First-principles data

* one Cr atom on free-standing monolayer 1H-MoS2 with two neighbouring empty S columns: rev-vdW-DF2 on r2SCAN+rVV10 geometries (remark: the same calculation in r2SCAN+rVV10 missed its lab check) binding energy at the most stable site, relative to the free atom (positive = bound) 3.05 eV, transition-state energy for penetration relative to the free atom -1.57 eV, ΔE at the most stable site, relative to an adatom on the defect-free sheet -1.67 eV, transition-state energy of through-layer migration, adatom on the pristine layer as reference -0.19 eV
* gaseous Ru(CO)4, 10 Pa diluted in 100 Pa N2: PBE0-D3(BJ) (remark: not checked against measurements) common logarithm of the equilibrium monomer content at 100 °C, as a fraction of formula units -7.5, common logarithm of the equilibrium monomer content at 200 °C, as a fraction of formula units -3.9, common logarithm of the equilibrium monomer content at 300 °C, as a fraction of formula units -1.5, common logarithm of the equilibrium monomer content at 400 °C, as a fraction of formula units 0.0
* Cu [Fm-3m], S on Cu's site at the 1/2⟨110⟩ 60° dislocation, Burgers vector 1/2⟨110⟩, line along ⟨110⟩, glide plane (111), one defect per 7.6 Å of line: r2SCAN on PBEsol geometries (remark: this method missed its lab check) E_b to the dislocation, positive if attractive 0.25 eV
* monoclinic HfO2 [P2_1/c, #14], P-on-O substitution, charge +1, at a 3-fold site of O, C1 symmetry, atom: the defect's P, with 1 O and 3 Hf as neighbours: RPBE at r2SCAN's lattice highest local vibrational mode (LVM) frequency with only this atom allowed to move 469 cm-1
* the reaction TiF2* + H* → TiF* + HF* on Al-terminated Al3Ti(110): rev-vdW-DF2 (remark: this method missed its lab check; the saddle is only one stage's, and another may be higher; DFT didn't follow the whole path) E_a relative to separately adsorbed reactants 2.28 eV
* monoclinic ZrO2, Rh-on-Zr substitution, total magnetic moment 1 μB for q = -4 and 0 μB for q = -5, metastable configuration at q = -4: HSE06 (remark: one charge is never the lowest (negative U); it has rearranged away from the named sites; one vibration describes it poorly; such values missed their lab check) mean number of phonons emitted (Huang–Rhys factor) on relaxing in charge state -4 from the charge -5 geometry 53, effective harmonic phonon energy of the q = -4 potential energy curve in the -4/-5 configuration coordinate diagram 15 meV, mean number of phonons emitted (Huang–Rhys factor) on relaxing in charge state -5 from the charge -4 geometry 78, effective harmonic phonon energy of the q = -5 potential energy curve in the -4/-5 configuration coordinate diagram 20 meV
* melt-quenched amorphous InGaZnO4 (quench rate 270 K/ps), O atom (bonded to 1 In and 2 Ga; 3.31 Å from the defect) at an O vacancy holding two H (charge +2; as one H on metal and a hydroxyl; the missing O was bonded to 3 Zn; nearest metals Zn at 1.8 Å, Zn at 2.2 Å, Zn at 2.5 Å, Zn at 3.2 Å and In at 3.7 Å): r²SCAN (remark: not checked against measurements; a learned potential made the glass; without the cell's charged background, about 0.2 eV higher per unit of positive charge; with the core hole its sign may differ) initial-state chemical shift of the O 1s binding energy from its mean in the defect-free film -0.52 eV, ΔE_B(O 1s, initial state) with respect to the same site in the defect-free cell -0.04 eV
* MgCp2 adsorbed on bare RuAl(110), adsorbed as the whole molecule, 1.00 per square nanometre: vdW-DF2 (remark: partly dissociated, with a bond stretched by over 18%; at best metastable, as a reacted form is lower in r2SCAN+rVV10) closest bonding distance of adsorbate Mg to surface Ru 2.77 Å
* breakup of surface-bound SiH2Br2 into surface-bound SiHBr2 and H fragments on (021)-oriented, Si-terminated C49 TiSi2 (crystal axes chosen so that a < c < b): harmonic transition-state theory on RPBE//rev-vdW-DF2 (remark: DFT didn't follow the whole path) log10(k_rev/s⁻¹) at 300 °C, per site at unit coverages 3.3, log10 of the fraction of gas-phase collisions with the surface that lead to reaction at 300 °C -9.6
* Si, substitutional Ir impurity, charge state +1, free-carrier scattering neglected, defect concentration 1 × 10²⁰ cm⁻³: PBEsol (partly with r2SCAN force constants) + T-matrix and Boltzmann transport (remark: the same calculation in r2SCAN missed its lab check on dopants that give free carriers; from a small supercell, whose images affect the defect strongly) reduction in lattice thermal conductivity at 300 K 63 %, increase in thermal resistivity at 300 K 13 m K/kW
* rhombohedral NbLiO3 [R3c, #161], LiNbO3 prototype, [10-1-1] tensile loading, all other stresses zero: r²SCAN strain energy at 1% tensile strain 0.5 meV atom⁻¹, strain energy at 2.5% tensile strain 2.9 meV atom⁻¹, strain energy at 5% tensile strain 10.6 meV atom⁻¹, strain energy at 7.5% tensile strain 21.5 meV atom⁻¹, strain energy at 8.8% tensile strain 27.6 meV atom⁻¹, strain energy at 10% tensile strain 33.8 meV atom⁻¹
* an adlayer of Me-amd on Al/Rh-terminated RhAl(110), 1.77 nm² cell, Me-amd: N,N'-dimethylacetamidinate: rev-vdW-DF2 work function at an adsorbate density of 2.3 nm⁻² 2.98 eV, mean atoms-in-molecules (Bader) net charge per adsorbate at 2.3 per square nanometre -0.73 e, work function at an adsorbate density of 2.8 nm⁻² 2.69 eV, mean atoms-in-molecules (Bader) net charge per adsorbate at 2.8 per square nanometre -0.74 e, work function at an adsorbate density of 3.4 nm⁻² 2.64 eV, mean atoms-in-molecules (Bader) net charge per adsorbate at 3.4 per square nanometre -0.73 e
* extra H atom at an interstitial site near the amorphous Al2O3/amorphous InGaZn4O7 interface, 4.0 Å from interface 1 in a-Al2O3, bonded to 1 O for q = +1 and to 2 Al for q = -1, E_F at the VBM of a-InGaZn4O7, relative to H2 molecules: HSE06 (remark: one site in one model; not checked against measurements) defect formation energy in charge state +1 -2.84 eV, defect formation energy in charge state -1 4.67 eV
* slab model of the orthorhombic Pca21 Hf0.5Zr0.5O2 (100) surface (free-standing, 6 cation layers), polar axis c, Hf and Zr in alternate planes, 1×2 cell, bare, doped with 1 Ti for Hf per 51 Å² cell, dopants in the outermost cation layer at the face with the lower vacuum level before doping: PBEsol on r2SCAN+rVV10 geometries (remark: the same calculation in r2SCAN+rVV10 missed its lab check; the doped film is only metastable with the dopants in the middle) Ti segregation energy relative to the film centre (negative if favourable) -0.811 eV per Ti
* amorphous Si3N4 film surface with NH2 and NH site densities of 4.3 and 4.3 nm⁻², respectively, reaction N-[C3H7Cl2Si]* + MoO2Cl2 → N-MoOCl2(O[C3H7Cl2Si])* at a full inhibitor layer of trichloro(propyl)silane (bound by Si(nPr)Cl3 + H* → SiC3H7Cl2* + HCl; 2.6 per nm²), 1.16 nm² slab cell, gas phase at 10 Pa: transition-state theory on HSE06-D3(BJ)//r2SCAN+rVV10 (remark: not checked against measurements; its edge-sharing tetrahedra may be unusually reactive; one patch of a glass that a learned potential made; the slab has a lower form; the top may be a constrained point on the way into the layer; with estimated vibrations) log10 of the surface reaction rate constant relative to the adsorbed state, k in s⁻¹, T = 400 °C -6.2
* Ru(0001)-p(2×2)-O (θ = 1/4, hcp sites), C atom (bonded to 3 H and Si; C-Si 1.87 Å; one of 3 alike) of intact adsorbed SiMe4, areal coverage of 0.99 per square nanometer: PBEsol ΔSCF on r2SCAN+rVV10 geometries (remark: not checked against measurements; the hole is probably overscreened in this small cell) core-level C 1s binding-energy shift (relative to C bonded to 3 H and Si in gaseous SiMe4, after adding the adsorbate-free surface's work function) -0.70 eV